## methylated a-SiO2 representing SiOCH, with surface densities of 2.8 nm⁻² for Si-CH3 and 1.4 nm⁻² for OH, reaction O-H* + Si2Cl6 → O-Si(SiCl3)Cl2* + HCl at a full inhibitor layer of (dimethylamino)trimethylsilane (bound by SiMe3(NMe2) + H* → SiC3H9* + C2H7N; 0.7 per nm²), 1.45 nm² cell
rev-vdW-DF2//r2SCAN+rVV10 results
remark: not checked against measurements; one patch of a glass that a learned potential made; the slab may have a lower form
transition-state energy (relative to the separated reactants): 0.92 eV
activation barrier (from the adsorbed state): 1.39 eV
shift of the transition-state energy by the inhibitor (inhibited less uninhibited surface, each at its best site): 0.58 eV
reaction energy (from the separated reactants to the adsorbed products): -0.22 eV
reaction energy (from the separated reactants to the separated products): 0.10 eV